DFT results

With r2SCAN, we obtain for decohesion at a (101̄0) layer of boron atoms substituting for aluminum in AlN in P6₃mc (wurtzite structure, 1.62 B per nm² or 1 per 4 primitive cells of the plane, neutral cell, cut between atomic planes 1.79 Å apart, with Al and N outermost on both sides) (remark: not checked against measurements; may depend on the slab's thickness) a relaxed ΔW_sep per B atom (bulk-to-surface E_seg, negative if embrittling) of -2.39 eV, a relative change in relaxed work of separation with respect to the pure crystal of -12.8 % and a relaxed W_sep (total for the two surfaces) of 4.22 J/m^2.